Calculated properties

When MnFePd₃Ni₃ in #47 is calculated with SOGGA11, the D(E) averaged from about 0.4 eV below to about 0.4 eV above EF is 0.848 states/eV per atom, the spin polarisation in the vicinity of the Fermi level is -22.68 % and the largest single-site spin moment (m_max) is 3.575 Bohr magnetons.
When Ga₃BP₄ in #115 is calculated with PBEsol, the calculated widest band gap in the vicinity of the Fermi level is 0.498 eV and the calculated HOMO-LUMO gap is 0.498 eV.